Calculations on Hg2AgCu3Si2S8 (P1) with r2SCANh (remark: doubtful: it includes the strain energy of another functional's geometry) yield an energy of mixing from Cu2HgSiS4 and Ag2HgSiS4 in the Pmn21 structure of 6.354 meV/atom.
With optPBE-vdW, we obtain for HgAgCuSiS4 (Pc) (remark: doubtful: it includes the strain energy of another functional's geometry) an energy of mixing from Cu2HgSiS4 and Ag2HgSiS4 in the Pmn21 structure of 2.677 meV/atom.